Simulation summary

| Compound | Case | Functional | Remark | Reaction energy without zero-point or thermal corrections [eV] | Reaction Gibbs energy at 200 °C with all gaseous species at partial pressures of 1 bar [eV] | Reaction Gibbs energy at 300 °C with all gaseous species at partial pressures of 1 bar [eV] | Reaction Gibbs energy at 400 °C with all gaseous species at partial pressures of 1 bar [eV] |
|---|---|---|---|---|---|---|---|
| reaction NbCl5(g) + 13/2 SiH2I2(g) → NbSi2(s) + 5/4 SiCl4(g) + 13/4 SiI4(g) + 13/2 H2(g) | - | r2SCAN+rVV10//rev-vdW-DF2 | this method missed its lab check, putting depositions too far uphill | -2.29 | -3.48 | -3.69 | -3.91 |
| reaction Ir(acac)(CO)2(g) → Ir(s) + 13/4 C(s) + 2 CO2(g) + 7/4 CH4(g) | acac: acetylacetonate | RPBE//rev-vdW-DF2 | this method missed its lab check, putting depositions too far uphill | -2.17 | -3.81 | -4.12 | -4.43 |
| reaction RuH2(PF3)4(g) + 1/8 chd(g) → Ru(s) + 4 PF3(g) + 3/4 CH4(g) | chd: 1,3-cyclohexadiene | r2SCAN+rVV10//rev-vdW-DF2 | this method missed its lab check, putting depositions too far uphill | 2.26 | -0.58 | -1.14 | -1.69 |
| reaction [AlH(CH3)2]2(g) + 1/2 [NiCl2]2(g) → Ni(s) + Al(CH3)3(g) + Al(CH3)Cl2(g) + H2(g) | - | optB88-vdW//rev-vdW-DF2 | this method missed its lab check, putting depositions too far uphill | -2.36 | -3.32 | -3.50 | -3.69 |